Simulation summary

When the orthorhombic Ta3I7(110)/monoclinic As2Te3(100) heterojunction is calculated with r2SCAN+rVV10 with HSE06 band edges, the VBM of Ta3I7 relative to As2Te3 is -0.41 eV and the CBM of Ta3I7 relative to As2Te3 is 0.17 eV.